formula & space group & case & theory & remark & largest displacement of a host atom [Å] \\
\hline
Tl2Cu2ZrS4 & C2/m & neutral S vacancy (3-fold site), 27-atom cell & DFT (r2SCAN) & - & 0.518 \\
Ag3Al4GaSr2 & P-4m2, tetragonal & neutral interstitial gallium (Ga_i), 30-atom cell & DFT (r2SCAN) & doubtful: a label or description may not fit the structure that was computed & 2.425 \\